Computed values

Within PBEsol, intermetallic Ni₂AuCu (I4̄m2) is found to have a calculated band gap of 0.0 eV.
The (001) face of tantalum niobium nitride TaNbN (P2₁/m) (10.8 Å slab) was studied in r²SCAN, where its calculated band gap equals 0.0 eV.
ordered ZrCuSi₀.₂₅Ge₀.₇₅As (I4̄2m) was studied in HSE06, where its calculated band gap equals 0.0 eV.
Within PBE0, Na2O (P42/mnm) is found to have a calculated band gap of 3.1 eV.